Calculated properties

TASK run on N_O defect near the interface between amorphous SiO2 and the amorphous InGaZnO4 beneath it, interface 1, depth 0.3 Å into a-SiO2, CN(In) = 1, CN(Si) = 1, CN(Zn) = 1 (remark: one site in one model; includes a wider rearrangement of the stack; not converged with the cell's size; an unsure charge correction; its depth differs with its charge; the same calculation in HSE06 missed its lab check) finished: transition level above valence band of amorphous InGaZnO4 (+5/+1) = 0.99 eV
HISS run on N_O defect near the interface between amorphous Al2O3 and the amorphous InGaZnO4 beneath it, a-Al2O3 side, 0.4 Å from interface 2, local coordination 2 Al + 2 In (remark: one site in one model; includes a wider rearrangement of the stack; an unsure charge correction; the same calculation in HSE06 missed its lab check) finished: transition level above valence band of amorphous InGaZnO4 (+5/+4) = 1.56 eV, transition level above valence band of amorphous InGaZnO4 (+4/+2) = 2.36 eV